DFT results

## Pt2Ag(01-12) slab in P-3m1, trigonal
r²SCAN+rVV10 results
E_vac − EF: 5.1 eV

## TiTc2Si(3 1 1) slab in Fm-3m, cubic
r²SCAN results
E_vac − EF: 3.8 eV

## Ti2Mo2C3 in C2/m, (101) surface
r²SCAN results
E_vac − EF: 4.1 eV

## LaLu3Pd2 in P4/mmm, (110) surface
r²SCAN results
E_vac − EF: 3.2 eV

## TiWRe2 in R-3m, (01-12) surface
GGA-PBEsol results
E_vac − EF: 4.1 eV

## RbAg2Au3(2 2 1) slab in Cmmm, orthorhombic
r²SCAN results
E_vac − EF: 3.5 eV

## Sc4Rh3Ir(3 1 4) slab in I4/mmm, tetragonal
r²SCAN results
E_vac − EF: 3.4 eV

## ordered CuSe0.75S0.25(10-11) slab in P63/mmc, hexagonal
r²SCAN+rVV10 results
E_vac − EF: 5.7 eV

## LaPtSi2(0 0 1) slab in Cmcm, orthorhombic
r²SCAN results
E_vac − EF: 3.8 eV

## Sc2ZrTe2(0 0 1) slab in I4/mmm, tetragonal
r²SCAN results
E_vac − EF: 4.4 eV

## tetragonal yttrium dicarbide(1 1 0) slab in I4/mmm, tetragonal
r²SCAN+rVV10 results
E_vac − EF: 2.5 eV

## FeCo2Si6(1 1 1) slab in Cmcm, orthorhombic, no spin
r²SCAN results
E_vac − EF: 5.0 eV

## MgAuZn2(1 1 0) slab in F-43m, cubic
r²SCAN results
E_vac − EF: 4.2 eV

## Sc4Zr2Tc3Al3(01-14) slab in P-3m1, trigonal
r²SCAN results
E_vac − EF: 3.9 eV

## platinum monoboride(10-10) slab in P-3m1, trigonal
r²SCAN results
E_vac − EF: 5.5 eV

## Hf2B2C(11-28) slab in P63/mmc, hexagonal
r²SCAN results
E_vac − EF: 3.8 eV

## DyZrB4(11-24) slab in P6/mmm, hexagonal
r²SCAN results
E_vac − EF: 3.4 eV

## molybdenum(1 1 1) slab
r²SCAN results
E_vac − EF: 4.0 eV
experimental value: work function 4.55 eV (bcc, single crystal, (111) face)

## PtGeTe(0 1 0) slab in Pca21, orthorhombic
r²SCAN+rVV10 results
E_vac − EF: 5.1 eV

## Ti2W3Re2Os(01-15) slab in R-3m, rhombohedral
r²SCAN results
E_vac − EF: 4.4 eV

## Rh3Bi2(01-12) slab in R-3m, rhombohedral
r²SCAN results
E_vac − EF: 4.3 eV

## Fe4CoNi2(11-23) slab in R-3m, rhombohedral
r²SCAN results
E_vac − EF: 4.3 eV

## Gd2FeIrB4(1 0 -1) slab in P21/m, monoclinic
r²SCAN+rVV10 results
E_vac − EF: 2.8 eV

## Na4CdTl3(1 1 2) slab in P-4m2, tetragonal
r²SCAN results
E_vac − EF: 3.1 eV

## BiPtSe(2 1 0) slab in P213, cubic
r²SCAN+rVV10 results
E_vac − EF: 4.5 eV

## BaHg5(0001) slab in P6/mmm, hexagonal
GGA-PBEsol results
E_vac − EF: 3.8 eV

## LiAl3 in R-3m, (10-17) surface
r²SCAN results
E_vac − EF: 3.7 eV

## YZn3(0 0 1) slab in Pnma, orthorhombic
r²SCAN results
E_vac − EF: 3.2 eV

## PdZn3 in I4/mmm, (110) surface
r²SCAN results
E_vac − EF: 4.5 eV

## Ca3SbO in Pm-3m, (110) surface
r²SCAN results
E_vac − EF: 3.0 eV

## Al2Ti5N8H2 in P-3m1, (0001) surface
r²SCAN results
E_vac − EF: 1.5 eV

## BaBe8As2P4(0 0 1) slab in Immm, orthorhombic
r²SCAN+rVV10 results
E_vac − EF: 2.0 eV